Simulation summary

[r2SCAN] Ge3C [P2/m], neutral C vacancy, 32-atom cell, Ge-rich: formation energy E_f = 0.38 eV
[SevenNet-l3i5 (machine-learned potential)] Mg2CdZn3O6 [Cm], neutral Cd-on-Mg antisite (site 1 of 2), 24-atom cell, from the pure elements: formation energy E_f = 3.49 eV
[r²SCAN+D3(BJ)] ordered YGa₀.₅In₀.₅N₂ [#166], Yᵢ[0], vs. pure elements, 32 atoms/cell (remark: doubtful: it includes the strain energy of another functional's geometry): formation energy E_f = 0.60 eV
[PBEsol] HfVN₂ [#187], v_V[0], vs. pure elements, 32 atoms/cell (remark: doubtful): formation energy E_f = 0.98 eV
[MACE-MPA-0 (machine-learned potential)] ordered Sn₀.₂₅Ge₀.₅Si₀.₂₅O₂ [#65], V_O[0] (next to 2 Ge and 1 Sn), vs. pure elements, 24 atoms/cell: formation energy E_f = 3.91 eV
[LDA] Nb₄CP₃ [#156], V_Nb[0] (site 7 of 8), vs. pure elements, 48 atoms/cell: formation energy E_f = 1.83 eV
[PET-MAD-S 1.6 (machine-learned potential)] Cu₂Al₃ [#164], Cᵢ[0], 30-atom host supercell, Al-rich regime: formation energy E_f = 2.23 eV
[MACE-MPA-0+D3(BJ) (machine-learned potential)] HgZn2SeTe2 [P3m1], neutral Te vacancy (next to 3 Hg and 1 Zn), 24-atom cell, from the pure elements: formation energy E_f = 1.05 eV
[LAK] InAl₂P₃ [#25], V_P[0] (site 4 of 4), vs. pure elements, 24 atoms/cell (remark: doubtful: it includes the strain energy of another functional's geometry): formation energy E_f = 5.12 eV
[MACE-MPA-0 (machine-learned potential)] A15 Nb₃Pb, Hᵢ[0], 32-atom host supercell, Pb-rich regime: formation energy E_f = -0.13 eV
[PET-OMat-S (machine-learned potential)] K₂As₂SnS₆ [#147], V_As[0], vs. pure elements, 33 atoms/cell: formation energy E_f = 1.18 eV
[PBEsol] Pd₃Cu [#139], V_Pd[0] (site 1 of 2), 32-atom host supercell, Cu-rich regime: formation energy E_f = 1.40 eV